Computed values

At the r2SCAN+rVV10 level, the (110) surface of tetragonal Bi2Ru8ScZr5 in P4/mmm, #123 shows a surface energy of 1.93 J/m2.